{"compound": "tetragonal CoMnSr2O6", "space_group": "P4/mmm, tetragonal", "system": "-1.5% isotropic strain within the (110) plane", "method": "PET-OMat-S (machine-learned potential)", "energy relative to the unstrained cell [meV/atom]": 4.189, "mean in-plane stress, positive in tension [GPa]": -4.022}
{"compound": "SnSi7C8", "space_group": "Cm", "system": "+1% biaxial strain in the (001) plane, other dimensions held", "method": "MACE-MPA-0+D3(BJ) (machine-learned potential)", "energy relative to the unstrained cell [meV/atom]": 3.664, "mean in-plane stress, positive in tension [GPa]": 5.232}
{"compound": "monoclinic sodium carbonate", "system": "+1% isotropic strain within the (010) plane", "method": "r²SCAN", "energy relative to the unstrained cell [meV/atom]": 0.570, "mean in-plane stress, positive in tension [GPa]": 1.020}
{"compound": "trigonal ZnCoOS", "space_group": "P3m1, trigonal", "system": "+2.4% isotropic strain within the (0001) plane", "method": "MACE-MPA-0 (machine-learned potential)", "energy relative to the unstrained cell [meV/atom]": 5.053, "mean in-plane stress, positive in tension [GPa]": 1.923}
{"compound": "orthorhombic selenium", "space_group": "Pmma, orthorhombic", "system": "+0.75% isotropic strain within the (010) plane", "method": "GGA-PBEsol", "remark": "doubtful", "energy relative to the unstrained cell [meV/atom]": 0.907}
{"compound": "tetragonal ZrHfPb2O6", "space_group": "I4mm, tetragonal", "system": "+2% isotropic strain within the (110) plane", "method": "PET-OMat-S (machine-learned potential)", "energy relative to the unstrained cell [meV/atom]": 7.703, "mean in-plane stress, positive in tension [GPa]": 3.925}
{"compound": "monoclinic Se2S", "space_group": "C2, monoclinic", "system": "-2% isotropic strain within the (001) plane", "method": "PBE+D3(BJ)", "energy relative to the unstrained cell [meV/atom]": 1.727, "mean in-plane stress, positive in tension [GPa]": -0.547}
{"compound": "rhombohedral InZnScO4", "space_group": "R3m, rhombohedral", "system": "+2% isotropic strain within the (0001) plane", "method": "GGA-PBE", "energy relative to the unstrained cell [meV/atom]": 8.770, "mean in-plane stress, positive in tension [GPa]": 5.387}
{"compound": "monoclinic Al4Te2SeS", "space_group": "Pm, monoclinic", "system": "-0.5% isotropic strain within the (100) plane", "method": "GGA-PBE", "energy relative to the unstrained cell [meV/atom]": 0.236, "mean in-plane stress, positive in tension [GPa]": -0.238}
{"compound": "cubic CoMoW2", "space_group": "Fm-3m, cubic", "system": "+1.6% [111] uniaxial strain", "method": "SevenNet-0 (machine-learned potential)", "energy relative to the unstrained cell [meV/atom]": 1.237, "uniaxial stress, positive in tension [GPa]": 1.694}
{"compound": "tetragonal ZrHfGe2O8", "space_group": "I-4, tetragonal", "system": "-0.5% [110] uniaxial strain", "method": "GGA-PBE", "energy relative to the unstrained cell [meV/atom]": 0.253, "uniaxial stress, positive in tension [GPa]": -1.318}
{"compound": "cubic TlCsF3", "space_group": "Fm-3m, cubic", "system": "+1.6% isotropic strain within the (110) plane", "method": "GGA-PBEsol", "energy relative to the unstrained cell [meV/atom]": 1.034, "mean in-plane stress, positive in tension [GPa]": 0.478}
{"compound": "GeSb2STe3", "system": "free-standing 2D crystal, +3% in-plane uniaxial strain perpendicular to the shortest lattice vector, other dimensions fixed", "method": "PET-OMat-S (machine-learned potential)", "energy relative to the unstrained cell [meV/atom]": 2.510, "uniaxial stress, positive in tension [N/m]": 1.202}
{"compound": "GeSiO4", "space_group": "I-4", "system": "-2% uniaxial strain along [100]", "method": "GGA-PBE", "energy relative to the unstrained cell [meV/atom]": 1.421, "uniaxial stress, positive in tension [GPa]": -1.076}
{"compound": "monoclinic Ta2ZrHf3N6", "space_group": "C2, monoclinic", "system": "+2.4% [001] uniaxial strain, lateral dimensions fixed", "method": "PET-OMAD-S (machine-learned potential)", "energy relative to the unstrained cell [meV/atom]": 8.083, "uniaxial stress, positive in tension [GPa]": 9.502}
{"compound": "orthorhombic Al4Ni2TaTi", "space_group": "Pmm2, orthorhombic", "system": "strained +1.5% in shear between [001] and [010]", "method": "revTPSS", "remark": "doubtful: it includes the strain energy of another functional's geometry", "energy relative to the unstrained cell [meV/atom]": 0.252}